According to PBEsol+DMFT, L12 TiIr3 (Pm-3m) (+2% biaxial strain in the (111) plane) has a highest long-lived on-site d-electron moment in the paramagnetic (PM) phase of 0.059 Bohr magnetons, a largest instantaneous d-shell magnetic moment of 1.563 Bohr magnetons and a quasiparticle mass enhancement of 1.016. At the PBEsol level, Zr₂AgCd (P4/mmm, #123) (on the lattice of Zr2AgZn) shows a Fermi velocity averaged over the Fermi surface of 3.899 10⁵ m/s.